Simulation summary

Within HSE06, RbHI2 in I4/mcm, no. 140 is found to have a theoretical band gap of 4.8 eV.
ordered Mg0.75Zn0.25O in C2/m, no. 12 was studied in WC, where its theoretical band gap equals 3.3 eV.
Within sX-LDA, ordered CsSrSb0.5As0.5 in P4mm, no. 99 is found to have a theoretical band gap of 1.3 eV.
SrO2 in Cmcm, no. 63 (-2% uniaxial strain along [100]) was studied in HSE06, where its theoretical band gap equals 4.4 eV.
ordered Li2S0.5Se0.5 in P4/mmm, no. 123 was studied in PBEsol, where its theoretical band gap equals 2.8 eV.
In2CF2 in P-3m1, no. 164 was studied in HSE06, where its theoretical band gap equals 0.5 eV.
Within HSE06, ScAgSn in Amm2, no. 38 is found to have a theoretical band gap of 0.0 eV.
In experiments on unstrained Cu2ZnSiS4 (orthorhombic, wurtzite-derived, Pmn21), the band gap is 3.04 eV. Within DD-r2SCANH, wurtzite-kesterite Cu2ZnSiS4 (+2.4% biaxial strain in the (100) plane) is found to have a theoretical band gap of 3.1 eV.
Within HSE06, ordered Cs2NaP0.5As0.5 in P-6m2, no. 187 is found to have a theoretical band gap of 0.9 eV.
Within HSE06, Cu2ZnSnS3Se in P1 (+1% uniaxial strain along [010]) is found to have a theoretical band gap of 1.2 eV.
HgCP2 in P2_1/c, no. 14 was studied in HSE06, where its theoretical band gap equals 1.2 eV.
Ta3Al5 in Fmm2, no. 42 was studied in HSEsol, where its theoretical band gap equals 0.0 eV.